DFT results

tantalum mononitride (TaN) (P-6m2), freestanding (10-10) thin film (t = 1.78 nm), 14 atomic layers, unlike faces with the top one Ta-terminated; RPBE on rescaled r2SCAN geometries (remark: not checked against measurements); energy ΔE above the bulk crystalline phase (T = 0 K) 0.193 eV/atom; effective surface energy γ_eff at 0 K (excess energy per nominal area) 2.51 J/m^2
one Ti atom on free-standing single-layer 1H-MoS2 with 3 vacant S columns around one ring; HSE06+rVV10 on r2SCAN+rVV10 geometries (remark: not checked against measurements; assumes that the spin changes freely; leaving the opening costs more); through-plane migration barrier across the sheet from the landing site 1.74 eV